{"compound": "C2HfSi", "space_group": "P3m1", "system": "neutral vacant Si site (VSi) (site 2 of 3), 36-atom host supercell", "method": "PBE", "net spin magnetic moment per cell [Bohr magnetons]": 0.012, "largest on-site spin moment [Bohr magnetons]": 0.001}
{"compound": "delafossite silver indium oxide", "space_group": "R-3m", "system": "Mg substitutional on In (MgIn), x_Mg = 14.3%", "method": "LDA", "remark": "doubtful", "net spin magnetic moment per cell [Bohr magnetons]": 0.000, "largest on-site spin moment [Bohr magnetons]": 0.000}
{"compound": "ordered CdS0.6Se0.4", "space_group": "R3m", "system": "In substitutional on Cd (InCd) (site 1 of 5), x_In = 6.67%", "method": "PBEsol", "remark": "doubtful: the moment doesn't fit the electron count, so bands are partly filled on this k-mesh", "net spin magnetic moment per cell [Bohr magnetons]": 0.556, "largest on-site spin moment [Bohr magnetons]": 0.086}
{"compound": "KLiSe", "space_group": "P4/nmm", "system": "Zn substituting for Li, 1 in 16", "method": "PBEsol", "remark": "doubtful: the moment doesn't fit the electron count, so bands are partly filled on this k-mesh", "net spin magnetic moment per cell [Bohr magnetons]": 0.750, "largest on-site spin moment [Bohr magnetons]": 0.142}